Computed values

- ZnO(0001) (wurtzite, hydroxylated, 5.6 bridging OH/nm²), F atom (bonded to Zn of the surface; accepting an H bond from O) of reacted NF3 (split into NO (with O from the slab, on O) and 3 × F (on Zn)), areal coverage of 0.92 per square nanometer: r²SCAN+rVV10 (remark: the slab has an unscreened polarization field; other products may be lower) adsorbate–substrate bond distance d(F–Zn) 2.04 angstrom, r(H···A) as hydrogen-bond acceptor from O–H 1.71 angstrom, height h above the top non-H atom of the adsorbate-free slab 0.2 angstrom